Computed values

In2Ga2AlSbAs4 (Cm) | MACE-MPA-0 (machine-learned potential) | K0: 55 GPa
Al₇Au₄Ga (P4̄3m, cubic) | DFT (PBE) | K0: 102 GPa
AlInO₃ (R3c, rhombohedral) | SevenNet-l3i5 (machine-learned potential) | K0: 167 GPa
YSc3In2N6 (Pmm2) | PET-OMat-S (machine-learned potential) | K0: 173 GPa
Ag₄Co₃Cu₈Ni (P3m1, trigonal) | EAM (force field) | K0: 127 GPa
Au₂Ge₂Te₅ (P3̄m1, trigonal) | PET-OMAD-S (machine-learned potential) (remark: doubtful: the cell is unstable against strain in DFT) | K0: 69 GPa
Cl₃HRb₄ (P4/mmm, tetragonal) | PET-MAD-S 1.6 (machine-learned potential) | K0: 15 GPa
RuAsP (Pmn21) | DFT (PBEsol) | K0: 186 GPa
GeS₄Sn (I4̄, tetragonal) | PET-OMat-S (machine-learned potential) | K0: 14 GPa
AlInO₆Y₂ (R3, rhombohedral) | MACE-MPA-0 (machine-learned potential) | K0: 158 GPa
Cd4SSeTe2 (Pmm2) | DFT (PBEsol) | K0: 48 GPa
Au (gold) | r2SCAN meta-GGA | K0: 155 GPa [experiment: bulk modulus 173.2 GPa (298 K, isothermal)]
B₂NP (R3m, rhombohedral) | DFT (PBEsol) | K0: 223 GPa
IrMo₃O₈ (P2/m, monoclinic) | MACE-MPA-0 (machine-learned potential) | K0: 210 GPa
Al₁₂As₂P₉Sb (Cm, monoclinic) | SevenNet-0 (machine-learned potential) | K0: 82 GPa
HfZrBr6Cl2 (P1) | MACE-MPA-0+D3(BJ) (machine-learned potential) | K0: 12 GPa